zinc blende GaAs (F-43m, #216), Cu incorporated on the Ga sublattice paired with Se incorporated on the As sublattice, lowest-energy configuration for each charge state
functional: DFT-HSE06
algebraically smallest eigenvalue of Pij, the elastic dipole tensor, in the 0 charge state (positive if the crystal expands): -5.1 eV
second-largest principal component of the elastic dipole tensor for charge state 0 (positive if the defect expands the lattice): 0.7 eV
P1 in the 0 charge state (elastic dipole principal values ordered P1 ≥ P2 ≥ P3, positive for dilatation of the crystal): 0.8 eV

Cl_O defect in amorphous InGaZnO4, O site, original bond lengths 1.91 Å (Zn) and 2.16, 2.16, 2.29 Å (In), Fermi energy at the CBM, relative to ½Cl2 and ½O2
functional: HSE06 (relaxed in HSE06)
remark: a learned potential made the glass; not checked against measurements; one site in one model
charged-state formation energy (q = +1): 2.44 eV